tetragonal Ge1 Hf1 O4 (space group I4₁/amd, No. 141) / G0W0@r²SCAN (with r²SCAN's spin-orbit coupling added) / calculated minimum direct band gap (G0W0+SOC): 6.96 eV / calculated minimum direct gap minus fundamental gap from G0W0 with spin-orbit coupling: 0.00 eV
trigonal Ga3 Ir1 Ni2 (space group P3̄m1, No. 164) / DFT-r2SCAN / calculated band-gap energy: 0.00 eV